Simulation summary

monocation [Zn(C2HO4)(H2O)4]⁺ in water solution, octahedral, singlet, ligand bound by 2 carboxyl O, protonated at carboxyl O; ligand, in any protonation state: oxalate
functional: ωB97M-V/SMD//B3LYP-D4 with no outer waters
lowest zinc–carboxyl oxygen Wiberg bond order: 0.08
highest Zn–O(carboxyl) Wiberg bond order: 0.13
lowest Zn–OH2 Wiberg bond index: 0.11
maximum Zn–OH₂ Wiberg bond index: 0.12